Simulation summary

Formula; Symmetry; Functional; Remark; Result
N5Sc4Ta; Immm, no. 71; r2SCAN; -; volume per atom 11.1 A^3/atom
C4Dy2Fe; Ibam, no. 72; r2SCAN; -; formation energy per atom -0.37 eV per atom
ordered Mg0.25Cd0.75S; P-43m, no. 215; r²SCAN+rVV10; -; theoretical direct gap Eg^dir 2.09 eV
Ga3Mn5 (221); Cmmm, no. 65; r2SCAN; -; surface energy 1.29 J/m2
CoO56Si7V16; R-3, no. 148; r2SCAN; -; total magnetic moment per atom 0.01 Bohr magnetons per atom
CoF48Na8Ni8Tl7 (001); P312, no. 149; r2SCAN; may be polar; surface energy 0.47 J/m2
CrF48Hf8Zn7; C2/m, no. 12; PBE0; the magnetic order is undecided; "largest local moment 3.20 μB; saturation magnetization 0.04 T"
O7Tl4V2; P-3m1, no. 164; the study of doping limits (r²SCAN, against HSE06's band edges); -; EC − EF at the n-type doping limit 0.44 eV
HLiO3PTl; C2, no. 5; HSE06; -; theoretical direct gap Eg^dir 5.28 eV
Ir3O8Sr2 (110); C2/m, no. 12; r2SCAN; -; surface energy 0.98 J/m2
tetragonal CsAuI3 perovskite; I4/mmm; r²SCAN+rVV10; -; formation energy per atom -0.82 eV per atom
SrRhO3; I4/mcm; r2SCAN; -; formation energy per atom -1.83 eV per atom